Computed values

When a free-standing 2D crystal of NbSSe is calculated with RPBE, the near-Fermi-level density of states (DOS, window half-width ≈ 0.4 eV) is 0.565 states/eV per atom.
When monoclinic Re$_2$WMoTe$_8$ (space group Pm) is calculated with LDA, the near-Fermi-level density of states (DOS, window half-width ≈ 0.4 eV) is 0.413 states/eV per atom.